{"compound": "MgHgSn2As4", "space_group": "I-4", "system": "(1 0 0) surface", "method": "r²SCAN+rVV10", "remark": "perhaps lowered by a distortion", "surface energy per unit area [J/m^2]": 0.7}
{"compound": "Y4Ni3ZrO14", "space_group": "R-3m", "system": "(0001) surface, no spin", "method": "r²SCAN+U", "remark": "may be polar", "surface energy per unit area [J/m^2]": 1.3}
{"compound": "NbNOF6", "space_group": "I213", "system": "(3 3 2) surface", "method": "r²SCAN+rVV10", "remark": "perhaps lowered by a distortion", "surface energy per unit area [J/m^2]": 0.2}
{"compound": "HfS2", "space_group": "P63/mmc", "system": "(0001) surface", "method": "r²SCAN+rVV10", "surface energy per unit area [J/m^2]": 0.1}
{"compound": "Th3P4-type Ti3N4", "space_group": "I-43d", "system": "(211) surface", "method": "r2SCAN", "surface energy per unit area [J/m^2]": 1.6}
{"compound": "Mg8GeSb", "space_group": "P4mm", "system": "(1 0 2) surface", "method": "r²SCAN+rVV10", "surface energy per unit area [J/m^2]": 0.7}
{"compound": "K2NaFeF6", "space_group": "Fm-3m", "system": "(210) surface", "method": "r2SCAN", "surface energy per unit area [J/m^2]": 0.6}
{"compound": "CuGe2P3", "space_group": "Imm2", "system": "(201) surface", "method": "r2SCAN", "surface energy per unit area [J/m^2]": 0.9}